First-principles data

compound  symmetry  theory  result
α-hafnium nitride bromide  -  DFT-HSE06  calculated bandgap 3.23 eV
Li2CdSnTe4  I-42m  DFT-HSE06  magnetic moment 0.00 Bohr magnetons per atom